crystal & case & theory & remark & result \\
\hline
amorphous Al2O3 with 7.2 F atoms/nm² & F atom (bonded to C; F-C 1.35 Å) of intact adsorbed hexafluorobutadiene, coverage 0.90 per nm² & HSE06 ΔSCF on r2SCAN+rVV10 geometries & its lab check passed, but had no case like this; one small patch, and a learned potential made the glass; the surface is metastable, as it has a lower form & core-level F 1s binding energy (from the vacuum level of the adsorbate-free surface, calibrated to one measured line) 693.93 eV \\
HfO2/SiO2 dielectric stack on the (001) surface of Si0.5Ge0.5 constrained in plane to the Si lattice constant & added F atom (bonded to 1 Si at 1.60 Å; 0.9 Å into the amorphous SiO2 from the Si0.5Ge0.5/SiO2 interface at the channel's lower face) at a Si dangling bond (backed by one Ge, one O and one Si) with added F (charge 0; 0.2 Å into the amorphous SiO2 from the Si0.5Ge0.5/SiO2 interface at the channel's lower face) in a stack & PBEsol ΔSCF on HSE06 geometries & atoms' shifts narrowly missed their lab check; one small model of the interface; the alloy is an ordered stand-in & core-level F 1s binding energy (from the valence band maximum of Si0.5Ge0.5, calibrated to one measured line) 686.19 eV \\
MgO with a hydroxylated (111) face carrying bridging OH at an areal density of 13.1 nm⁻² & F atom (in CF; bonded to C) of reacted CF2 (split into CHFO (with OH from the slab, with no bond to the surface) and F (on Mg)), coverage 1.09 per nm² & PBEsol ΔSCF on r2SCAN+rVV10 geometries & its lab check passed, but had no case like this; other products may be lower; less sure, as electrons probably drifted into a level that the hole pulls down & core-level F 1s binding energy (from the vacuum level of the adsorbate-free surface, calibrated to one measured line) 691.02 eV \\
α-cristobalite-type SiO2(101) with a surface fluorine concentration of 4.9 × 10¹⁸ atoms m⁻² & surface F atom (bonded to Zr of the adsorbate; 0.4 Å above the adsorbate-free surface's top heavy atom) beside reacted Zr(NMe2)4 (split into C6H18FN3Zr (with F from the slab, on O and Si) and C2H6N (on Si)), coverage 0.61 per nm² & PBEsol ΔSCF on r2SCAN+rVV10 geometries & its lab check passed, but had no case like this; other products may be lower & core-level F 1s binding energy (from the vacuum level of the adsorbate-free surface, calibrated to one measured line) 690.62 eV \\
bare β-Ga2O3 (010) surface & F atom (in F5W; bonded to W; F-W 1.87 Å; one of 2 alike) of reacted WF6 (split into F5W (on Ga and O) and F (on Ga)), coverage 0.73 per nm² & HSE06 ΔSCF on r2SCAN+rVV10 geometries & its lab check passed, but had no case like this; the surface is metastable, as it has a lower form; other products may be lower & core-level F 1s binding energy (from the vacuum level of the adsorbate-free surface, calibrated to one measured line) 691.13 eV \\
bare Pt(111) & F atom (in ClF; bonded to Cl) of reacted ClF3 (split into ClF (on Pt) and 2 × F (on Pt)), coverage 0.94 per nm² & r2SCAN ΔSCF on r2SCAN+rVV10 geometries & its lab check passed, but had no case like this; other products may be lower & core-level F 1s binding energy (from the Fermi level, calibrated to one measured line) 683.12 eV \\
bilayer of a-HfO2 on top of a-InGaZn4O7 & added F atom (bonded to 2 Zn at 2.07 to 2.10 Å and 1 In at 2.10 Å; 2.5 Å into the amorphous InGaZn4O7 from the interface) at an O vacancy with added 2 F (charge 0; 1.3 Å into the amorphous InGaZn4O7 from the interface) in a stack & HSE06 ΔSCF & atoms' shifts narrowly missed their lab check; one small model of the interface & core-level F 1s binding energy (from the valence band maximum of amorphous InGaZn4O7, calibrated to one measured line) 682.51 eV \\
bare bixbyite In2O3(111) & F atom (in F3Si; bonded to Si; one of 3 alike) of reacted SiF4 (split into F3Si (on O) and F (on In)), coverage 0.56 per nm² & HSE06 ΔSCF on r2SCAN+rVV10 geometries & its lab check passed, but had no case like this; other products may be lower & core-level F 1s binding energy (from the vacuum level of the adsorbate-free surface, calibrated to one measured line) 692.18 eV \\
TiO2(001) (anatase, hydroxylated, terminal OH at 4.7 nm⁻²) & F atom (bonded to Mo; F-Mo 1.84 Å; one of 2 alike) of intact adsorbed MoF6, coverage 0.78 per nm² & r2SCAN ΔSCF on r2SCAN+rVV10 geometries & its lab check passed, but had no case like this; the real surface's full reconstruction is left out; at best metastable, as a reacted form is lower; less sure, as electrons probably drifted into a level that the hole pulls down & core-level F 1s binding energy (from the vacuum level of the adsorbate-free surface, calibrated to one measured line) 690.47 eV \\
adsorbate-free Ge(100) with buckled Ge-Ge dimers in a p(2×2) arrangement & F atom (in F4W; bonded to W; F-W 1.84 Å; one of 2 alike) of the adsorbed product of the step WF5* → WF4* + F* (earlier: WF6 dissociates at its bond to F), coverage 0.78 per nm² & PBEsol ΔSCF on r2SCAN+rVV10 geometries & its lab check passed, but had no case like this; the product may have lower forms; less sure, as electrons probably drifted into a level that the hole pulls down & core-level F 1s binding energy (from the vacuum level of the adsorbate-free surface, calibrated to one measured line) 689.56 eV \\